Simulation summary

r2SCAN+rVV10 run on amorphous Al2O3 with 7.2 OH per nm², reaction O-H* + WCl5 → O-WCl4* + HCl at a full inhibitor layer of acetylacetone (enol) (bound by Hacac + OH* → C5H7O2* + H2O; 3.6 per nm²), 1.11 nm² cell (remark: a surface atom is drawn up, over an unknown barrier; an unconfirmed saddle; one patch of a glass that a learned potential made; the slab has a lower form) finished: reacting H···Cl separation at the transition state = 1.43 Å, reacting W···O separation at the transition state = 1.89 Å, reacting O···H separation at the transition state = 1.41 Å, reacting W···Cl separation at the transition state = 2.68 Å
r2SCAN+rVV10 run on amorphous SiO2 surface bearing 4.1 OH groups per nm², reaction [C7H17NO2Si]H* + MoO2Cl2 → [C7H17NO2Si]MoO2Cl* + HCl at a full inhibitor layer of (3-aminopropyl)triethoxysilane (bound by APTES + H* → SiC7H18NO2* + C2H6O; 1.4 per nm²), less one molecule per cell,, lateral cell area: 1.45 nm² (remark: one patch of a glass that a learned potential made; the slab has a lower form) finished: reacting H···Cl separation at the transition state = 1.43 Å, reacting Mo···N separation at the transition state = 2.02 Å, reacting N···H separation at the transition state = 1.47 Å, reacting Mo···Cl separation at the transition state = 3.53 Å